Simulation summary

Crystal & Space group & System & Theory & Remark & Result \\
\hline
ZrN & P63/mmc & (10-10) surface & r²SCAN & on (10−10), next to Zr & dissociative adsorption barrier of gas-phase CH₄ (r2SCAN) 0.74 eV; r²SCAN barrier height ΔE‡ for dissociating adsorbed CH₄ 0.91 eV; ETS for CH₄ dissociation in r2SCAN 0.74 eV; DFT-r2SCAN energy of side-by-side CH₄ dissociation products -1.73 eV \\
Mg6TiO8 & Fm-3m & (311) surface & r²SCAN & on (311), C next to Mg, H to Mg and O & dissociative adsorption barrier of gas-phase CH₄ (r2SCAN) 0.07 eV; r²SCAN barrier height ΔE‡ for dissociating adsorbed CH₄ 0.42 eV; ETS for CH₄ dissociation in r2SCAN 0.07 eV \\
Ni8In4TaTe8 & P63/mmc & (10-10) surface & r²SCAN & on (10−10), next to Ni & dissociative adsorption barrier of gas-phase CH₄ (r2SCAN) 1.39 eV; ETS for CH₄ dissociation in r2SCAN 1.39 eV; DFT-r2SCAN energy of side-by-side CH₄ dissociation products 1.37 eV \\
Ir₇Sc₄As₆ & Im3̄m & (111) facet & r²SCAN & on (111), C next to Sc, H to Ir and Sc & dissociative adsorption barrier of gas-phase CH₄ (r2SCAN) 0.73 eV; r²SCAN barrier height ΔE‡ for dissociating adsorbed CH₄ 0.97 eV; ETS for CH₄ dissociation in r2SCAN 0.73 eV \\
Li5RhPd4In6 & F-43m & (110) surface & r²SCAN & on the Li2RhPd2In3 side of (110), next to Rh & dissociative adsorption barrier of gas-phase CH₄ (r2SCAN) 0.76 eV; r²SCAN barrier height ΔE‡ for dissociating adsorbed CH₄ 0.91 eV; ETS for CH₄ dissociation in r2SCAN 0.76 eV \\
Pd₇Se₆ & Pm3̄m & (100) facet & r²SCAN & on the Pd7Se4 side of (100), next to Pd & dissociative adsorption barrier of gas-phase CH₄ (r2SCAN) 0.70 eV; r²SCAN barrier height ΔE‡ for dissociating adsorbed CH₄ 0.95 eV; ETS for CH₄ dissociation in r2SCAN 0.70 eV; DFT-r2SCAN energy of side-by-side CH₄ dissociation products 0.50 eV \\
TiTa6Fe6 & R-3m & (0001) surface & r²SCAN & on the Ta side of (0001), next to Ta and Ti & dissociative adsorption barrier of gas-phase CH₄ (r2SCAN) 0.26 eV; r²SCAN barrier height ΔE‡ for dissociating adsorbed CH₄ 0.43 eV; ETS for CH₄ dissociation in r2SCAN 0.26 eV; DFT-r2SCAN energy of side-by-side CH₄ dissociation products -1.10 eV \\
BeReTa & Cmcm & (021) facet & r²SCAN & on (021), next to Ta & dissociative adsorption barrier of gas-phase CH₄ (r2SCAN) 0.19 eV; r²SCAN barrier height ΔE‡ for dissociating adsorbed CH₄ 0.53 eV; ETS for CH₄ dissociation in r2SCAN 0.19 eV \\
SnIr₂Ti₂Te & P4̄m2 & (112) facet & r²SCAN & on (112), C next to Ti, H to Ir and Ti & dissociative adsorption barrier of gas-phase CH₄ (r2SCAN) 0.29 eV; r²SCAN barrier height ΔE‡ for dissociating adsorbed CH₄ 0.59 eV; ETS for CH₄ dissociation in r2SCAN 0.29 eV \\
TiYGe & P4/nmm & (001) facet & r²SCAN & on (001), C next to Y, H to Ge and Y & dissociative adsorption barrier of gas-phase CH₄ (r2SCAN) 1.2 eV; r²SCAN barrier height ΔE‡ for dissociating adsorbed CH₄ 1.33 eV; ETS for CH₄ dissociation in r2SCAN 1.20 eV \\
Ga₁₃In₂Ni₁₂Ti & F4̄3m & (110) facet & r²SCAN & on the TiNi6In2Ga5 side of (110), C next to Ti, H to Ni and Ti & dissociative adsorption barrier of gas-phase CH₄ (r2SCAN) 0.59 eV; r²SCAN barrier height ΔE‡ for dissociating adsorbed CH₄ 0.87 eV; ETS for CH₄ dissociation in r2SCAN 0.59 eV; DFT-r2SCAN energy of side-by-side CH₄ dissociation products 0.27 eV \\
Bi₁₁Ni₆Co₂Zr₂Er₉ & C2 & (001) facet & r²SCAN & on (001), C next to Ni, H to Er and Ni & dissociative adsorption barrier of gas-phase CH₄ (r2SCAN) 0.23 eV; r²SCAN barrier height ΔE‡ for dissociating adsorbed CH₄ 0.45 eV; ETS for CH₄ dissociation in r2SCAN 0.23 eV; DFT-r2SCAN energy of side-by-side CH₄ dissociation products -0.11 eV \\
Al₂Zn₃IrNi₆ & P1 & (001) facet & r²SCAN & on the Ni3Zn side of (001), next to Ni & dissociative adsorption barrier of gas-phase CH₄ (r2SCAN) 0.46 eV; r²SCAN barrier height ΔE‡ for dissociating adsorbed CH₄ 0.54 eV; ETS for CH₄ dissociation in r2SCAN 0.46 eV; DFT-r2SCAN energy of side-by-side CH₄ dissociation products -0.23 eV \\
HfNi12In2Ga13 & I-4m2 & (101) surface & r²SCAN & on the Ni side of (101), C next to Ni, H to Ga and Ni & dissociative adsorption barrier of gas-phase CH₄ (r2SCAN) 1.23 eV; r²SCAN barrier height ΔE‡ for dissociating adsorbed CH₄ 1.37 eV; ETS for CH₄ dissociation in r2SCAN 1.23 eV \\
TlLa₂ & Pnma & (010) facet & r²SCAN & on (010), next to La & dissociative adsorption barrier of gas-phase CH₄ (r2SCAN) 0.59 eV; r²SCAN barrier height ΔE‡ for dissociating adsorbed CH₄ 0.79 eV; ETS for CH₄ dissociation in r2SCAN 0.59 eV; DFT-r2SCAN energy of side-by-side CH₄ dissociation products -0.72 eV \\
Cu₁₁RhCa₁₂As₁₂ & P6̄2m & (112̄4) facet & r²SCAN & on the RhCu5As6 side of (11−24), next to Rh & dissociative adsorption barrier of gas-phase CH₄ (r2SCAN) 0.22 eV; r²SCAN barrier height ΔE‡ for dissociating adsorbed CH₄ 0.42 eV; ETS for CH₄ dissociation in r2SCAN 0.22 eV \\
tetragonal SrTiO3 & I4/mcm & (001) surface & r²SCAN & on (001), C next to Sr, H to O & dissociative adsorption barrier of gas-phase CH₄ (r2SCAN) 0.95 eV; ETS for CH₄ dissociation in r2SCAN 0.95 eV \\